1. gas-phase reaction AsH2I → AsH2 + I: PBE0-D3(BJ) As-I internuclear distance to the outgoing ligand in the undissociated reactant 2.555 Å, total WMBO to the leaving ligand 0.99, inverse compliance constant of the breaking bond 166 N/m, atoms-in-molecules (AIM) charge on the leaving ligand in the reactant -0.25 e, D_e to unrelaxed fragments 240 kJ mol⁻¹